First-principles data

| Crystal | Symmetry | Case | expt. | Method | Remark | Result |
|---|---|---|---|---|---|---|
| MgPd8 | I4/mmm | - | - | vdW-DF3-opt1 | doubtful: it includes the strain energy of another functional's geometry | ΔE_f -0.2 eV/atom |
| orthorhombic TaMoSe3Te | #25 | - | - | PBEsol+DMFT | - | max. long-lived d moment (PM state) 0.208 μB; largest instantaneous d-electron local moment 1.789 μB |
| TaV5W6 | - | (001)-oriented film, ≈13-Å-thick layer, film plane {110} in the underlying cubic frame, outermost V exchanged for Hf | - | hybrid DFT (HSE06) | - | electron work function 4.9 eV |
| monoclinic Fe4Pt2Pd3 | #12 | (100) facet, 4.0 Å slab | - | DFT (r2SCAN) | - | calculated bandgap 0.0 eV |
| NiAs-type IrSb | - | (11-20) facet, 6.0 Å slab | - | hybrid DFT (HSE06) | doubtful: it includes the strain energy of another functional's geometry | γ_surf 1.4 J/m^2 |
| cubic ZrRuCo4 | #216 | - | - | SOGGA11 | - | total magnetic moment per atom 1.1 μB/atom |
| tetragonal ordered In0.5Al0.5P0.5As0.5 | #115 | neutral Al_P center, 32 atoms per supercell, pure elements as reference | - | hybrid DFT (HSE06) | doubtful: it includes the strain energy of another functional's geometry | formation energy E_f 3.6 eV |
| AgSn2Bi | Cmcm | (001) surface, 12.8 Å film | - | DFT (r2SCAN) | doubtful | electron work function 4.2 eV |
| La3Si2N3O4 | I-4m2 | neutral N interstitial, 60-atom cell, from the pure elements | - | SevenNet-l3i5 (machine-learned potential) | - | formation energy E_f 1.0 eV |
| orthorhombic NbVMo3 | #63 | - | - | PET-OMAD-S (machine-learned potential) | - | ΔE_f -0.1 eV/atom |
| orthorhombic TiTaMo4 | #65 | (010) facet, 19.1 Å slab | - | DFT (PBEsol) | - | electronic DOS in a window of about ±0.2 eV centered on the Fermi energy 1.034 states/eV per atom |
| ordered W0.8Mo0.2S1.2Te0.8 | - | P_S center (site 2 of 6) in a sheet, 1/18 substitution | - | HISS | doubtful | E_vac − E_CBM 4.7 eV |
| monoclinic NaAgV2O4F4 | #13 | Mo_V center, 1/8 substitution | - | PBE0 | - | calculated largest E_g near the Fermi energy 3.450 eV; calculated HOMO-LUMO gap 3.450 eV; total spin magnetic moment of the cell 1 μB; largest atomic spin magnetic moment 0.780 μB |
| orthorhombic BaHg2 | #74 | Zn_Hg center, 1/16 substitution | - | HSEsol | - | electronic DOS in a window of about ±0.4 eV centered on the Fermi energy 0.596 states/eV per atom |
| rhombohedral K2PbW2O8 | #166 | - | - | PET-MAD-S 1.6 (machine-learned potential) | - | elastic stiffness c44 6.71 GPa; highest zone-center phonon frequency of the computed cell 944.0 cm^-1; Hill-averaged Poisson ratio 0.364; longitudinal sound speed in the polycrystalline material 3.165 km s⁻¹; polycrystalline shear wave velocity 1.462 km s⁻¹; Θ_D (elastic) 191.6 K |
| tetragonal ordered Mg0.2Zn0.8Se | #82 | (100) facet, 4.5 Å slab | - | HSEsol | - | calculated bandgap 3.0 eV |
| monoclinic AgGaOS | #14 | (001) facet, 8.7 Å slab | - | DFT (r2SCAN) | - | E_vac − E_CBM 4.3 eV |
| Mo3CoNi2Si3 | Imm2 | - | - | DFT (r2SCAN) | - | ΔE_f 0.0 eV/atom |
| tetragonal Y2FePt3Ge4 | #115 | Pd_Pt center (4-fold site), 1/12 substitution | - | DFT (r2SCAN) | - | electronic DOS in a window of about ±0.4 eV centered on the Fermi energy 0.449 states/eV per atom |
| C15 NbCr2 | - | Cd_Cr center, 1/16 substitution | - | r2SCAN+rVV10 | doubtful: it includes the strain energy of another functional's geometry | energy of substitution 1.6 eV |
| orthorhombic LaZnAl | #62 | (010) facet, 9.3 Å slab | - | DFT (r2SCAN) | - | electron work function 3.4 eV |
| orthorhombic WNiAl | #65 | (100) facet, 8.1 Å slab | - | DFT (PBEsol) | - | electronic DOS in a window of about ±0.2 eV centered on the Fermi energy 0.891 states/eV per atom |
| hcp Ag | P63/mmc | Ni substituting for Ag, 1 in 36 | - | r2SCAN-L | doubtful: it includes the strain energy of another functional's geometry | energy of substitution 0.9 eV |
| monoclinic MgGeP2O8 | #12 | neutral H_i center, supercell size: 48 atoms | - | HISS | doubtful | calculated largest E_g near the Fermi energy 5.478 eV; total spin magnetic moment of the cell 1 μB; largest atomic spin magnetic moment 0.146 μB |
| orthorhombic Y3GeC | #63 | - | - | PET-MAD-S 1.6 (machine-learned potential) | - | K_0 70 GPa |
| orthorhombic TaMoIr2Co4 | #38 | Cr_Mo center, 1/4 substitution | - | DFT (r2SCAN) | doubtful | electronic DOS in a window of about ±0.4 eV centered on the Fermi energy 0.669 states/eV per atom; spin polarization near the Fermi level -34.68 %; total spin magnetic moment of the cell 12.57 μB; largest atomic spin magnetic moment 2.453 μB |
| orthorhombic AuGaTe2 | #72 | two-dimensional crystal, layer count 1 | - | PBEsol+D3 | - | calculated minimum direct band gap 1.233 eV |
| monoclinic YSc4AlN6 | #12 | (100) facet, 9.5 Å slab | - | DFT-LDA | - | E_vac − E_CBM 3.2 eV |
| tetragonal ScCo4Sn2Ge4 | #121 | (001) facet, 8.3 Å slab | - | r2SCAN+rVV10 | - | electronic DOS in a window of about ±0.2 eV centered on the Fermi energy 0.542 states/eV per atom |
| orthorhombic Sc6Ag5Sn | #71 | - | - | r2SCAN+D3(BJ) | - | V/N 20 Å³/atom |
| rhombohedral Co4Ga3Sn | #166 | Al_Sn center, 1/4 substitution | - | r2SCAN+rVV10 | doubtful | energy of substitution -1.5 eV |
| hexagonal InGaO3 | #194 | Ni_In center, 1/6 substitution | undoped InGaO3 (β-Ga2O3 type, C2/m): band gap 3.3 eV (approximate) | HSE12s | doubtful: the run may have ended in a false, metastable or unconverged electronic or spin state | calculated largest E_g near the Fermi energy 1.935 eV; calculated HOMO-LUMO gap 1.135 eV |